First-principles data

B2GP-PLYP-D3(BJ)//ωB97X-D3(BJ) run on gas-phase electron-impact dissociative ionization CF3OCHF2 + e⁻ → H⁺ + CF3OCF2 + 2e⁻, parent molecule: difluoromethyl trifluoromethyl ether (remark: this method's mean absolute error is over its lab check's limit) finished: thermochemical threshold at 0 K = 17.93 eV
ωB97M(2)//PBE0-D3(BJ) run on gas-phase reaction GaI3 + H2S → GaI2(SH) + HI (remark: not checked against measurements; the barrier from the reactants' complex may be much higher) finished: ΔH^‡ at 298 K for one step, referenced to isolated reactants = 40.6 kJ mol⁻¹
r2SCAN with spin–orbit coupling + Boltzmann transport with a constant mean free path run on Nb-Bi compound Nb3Bi in Pm-3n, r2SCAN-relaxed structure (remark: the same calculation in r2SCAN missed its lab check; the mean Hall coefficient's sign depends on the scattering that is assumed) finished: apparent carrier conc. n_Hall at 295 K (from magnitude of avg. RH) = 1.00 ×10²² cm⁻³, Hall-effect mobility at 295 K per nm of carrier mean free path = 1.63 cm² V⁻¹ s⁻¹
PBE0-D3(BJ)//ωB97X-D3(BJ) run on gas-phase dissociation GeH2(thf) → GeH2 + THF, thf: tetrahydrofuran (remark: not checked against measurements) finished: bond dissociation energy D_0 = 0.77 eV
PBE0-D3(BJ)//ωB97X-D3(BJ) run on gaseous HO2⁺, triplet, cation of: hydroperoxyl radical (remark: the singlet is spin-contaminated, so the true gap may differ much) finished: singlet–triplet splitting ΔEST (singlet minus triplet, no ZPE) = 0.26 eV
CCSD(T)//ωB97X-D3(BJ) run on electron-impact ion-pair formation from gas-phase MnOF2 giving MnOF⁺ and F⁻ (remark: not checked against measurements; some of this molecule's thresholds have a large triples correction; spin-contaminated) finished: thermochemical threshold at 0 K = 11.26 eV
r2SCAN + Landauer transport run on S-doped Σ9 (114)[1-10] symmetric tilt grain boundary in bcc Mo, interstitial segregant, 1.19 atoms/nm² of boundary (remark: this method missed its lab check on pure metals' clean boundaries; may not be converged) finished: excess specific resistance relative to the clean boundary = 0.121 fΩ m², RA product = 1.01 fΩ m², mean electron reflection probability = 55.4 %, Landauer conductance per unit area = 0.5480 ×10¹⁵ S/m²
DFT-r2SCAN run on GeSi3 in P-4m2, Se on Ge's site, an ordered alloy (remark: may be far off, from a poor partition) finished: Bader charge of the Se atom in charge state +2 = -1.00 e, Bader charge of the Se atom in charge state +1 = -0.87 e, Bader charge of the Se atom in charge state 0 = -0.79 e
r2SCAN+rVV10 run on O-adsorbed Ru(0001) (θ = 4.0 O/nm², initially adsorbate-free surface), surface unit cell of 0.76 nm² finished: mean Bader charge (added O bonded to 3 Ru, in an hcp hollow) = -0.93 e, mean O-Ru bond length (added O bonded to 3 Ru, in an hcp hollow) = 1.999 Å
PBEsol on r2SCAN geometries run on a-HfO2 and a-SiO2 between two TiN(001) electrodes (+1.7 O/nm²), model's 35 O atoms bonded to two Si in the amorphous SiO2 in a stack (remark: atoms' shifts narrowly missed their lab check; one small model of the interface; the shift's zero is unsure by a few tenths of an eV; includes this model's interface dipole) finished: average initial-state contribution to the O 1s binding-energy shift, measured from the mean line 3 to 5.5 Å into the amorphous HfO2 from the metal = 0.32 eV, minimum initial-state ΔEB(O 1s) relative to the mean EB at 3–5.5 Å from the metal in amorphous HfO2 = -0.56 eV, highest oxygen 1s core-level binding-energy shift (initial state) from the average over the amorphous HfO2 region 3 to 5.5 Å from the metal = 1.13 eV
r2SCAN on HSE06 geometries run on alpha-Al2O3 in R-3c, C on O's site next to a vacancy of O, charge +1, spin 1/2, about C1 symmetry, nucleus: Al with 4 O at 1.77 to 2.03 Å and 1 C at 1.87 Å, 1.87 Å from the atom with the most spin (remark: the isotropic part lacks core polarization) finished: ²⁷Al Fermi contact coupling A_iso = -36.6 MHz, b(²⁷Al) = (A∥ − A_iso)/2 = 2.67 MHz
r2SCAN-D4//ωB97X-D3(BJ) run on gas-phase reaction Ru(C2H5)Cp(CO)2 + SiF(OSiH3)3 → RuCpF(CO)2 + Si(OSiH3)3(CH2CH3), second reactant: a molecular model of a fluoride; surface modeled: silica (remark: not checked against measurements) finished: ΔHr(T = 298 K) = 135.5 kJ mol⁻¹
DFT-r2SCAN run on amorphous InGaZnO4, O atom (bonded to 1 In and 2 Ga; 3.90 Å from the defect) at an O vacancy holding two H (charge +2; as one H on metal and a hydroxyl; the missing O was bonded to 3 In and 1 Zn; nearest metals In at 2.0 Å, In at 2.3 Å, In at 2.4 Å, Zn at 2.4 Å and Zn at 3.0 Å) (remark: not checked against measurements; a learned potential made the glass; without the cell's charged background, about 0.2 eV higher per unit of positive charge; with the core hole its sign may differ) finished: ΔEB(O 1s, initial state) with respect to the pristine-film O average = 0.25 eV, O 1s binding energy shift in the initial-state approximation, relative to the same atom without the defect = 0.06 eV
DFT-r2SCAN run on monoclinic O2Zr, Ti-for-Zr substitution, lowest-energy structure taken separately for each charge (remark: not checked against measurements) finished: (0/1-) acceptor level above the valence band = 3.33 eV, pressure coefficient of ε(0/-1) − EV = 23 meV/GPa, rate of change with pressure of EC − ET for the (0/-1) level = -22 meV/GPa
RPBE//rev-vdW-DF2 run on cyclo-CCCHCHCHCH_ads at the Rh(211) surface (remark: the same calculation in rev-vdW-DF2 missed its lab check) finished: energy of formation from CH4(g) and H2(g) = 7.54 eV
DFT-PBEsol run on ZrO2:Ga,Sc (P21/c monoclinic), Ga on 3.12% and Sc on 3.12% of cation sites, compensating vacancies on 1.56% of O sites, relaxed lattice parameters and positions (zero stress), one Zr30GaScO63 SQS, no configurational averaging finished: mean strain-clamped static permittivity, electronic plus ionic = 20.8, smallest principal component of the clamped static dielectric tensor = 17.5, intermediate principal clamped static permittivity ε^S = 21.6, maximum principal static dielectric constant, strain-clamped = 23.1